Formula  System  Functional  Remark  Result
amorphous InGaZnO4 of low density (5.24 g/cm³)  In atom (bonded to 6 O; to 5 O without the defect; 2.72 Å from the defect) at interstitial H (charge -1; as a hydroxyl; nearest metals Zn at 2.4 Å, Ga at 2.6 Å, In at 2.6 Å, In at 2.7 Å and Ga at 2.9 Å)  HSE06 on r2SCAN geometries  such values missed their lab check, which had only other elements; a learned potential made the glass; metals trap two of the electrons, and in HSE06 such forms are almost never as stable as charge +1  indium-115 quadrupolar coupling C_Q 187 MHz
amorphous SiO2 with 4.1 OH per nm²  reaction O-H* + B2H6 → O-BH2* + BH3* + H2 (with further changes of bonds), 1.45 nm² cell, gas at 10 Pa  transition-state theory on ωB97M-V//r2SCAN+rVV10  r2SCAN+rVV10 missed its lab check on sticking probabilities; one patch of a glass that a learned potential made; other bonds change too; the slab has a lower form  Arrhenius activation energy of the reaction from the adsorbed state at 250 °C 0.96 eV; log10(k/s⁻¹) from the adsorbed state at 250 °C 1.9; log10 of the reverse rate constant in s⁻¹ at 250 °C 2.3; log10 of the probability of reaction per gas-surface collision at 250 °C -9.7